First-principles data

Formula & Symmetry & Case & Method & Result \\
\hline
AlGaIn2P4 & R3m, no. 160 & - & DFT-PBE & lattice parameter a 4.051 Å; c lattice constant 39.79 Å; density 3.967 g/cm³; mean NN distance 2.430 Å \\
CuLiAgS2 & I-4m2, no. 119 & at 8 GPa & DFT-PBEsol & electronic density of states near the Fermi level (within about 0.2 eV) 0.514 states/eV per atom \\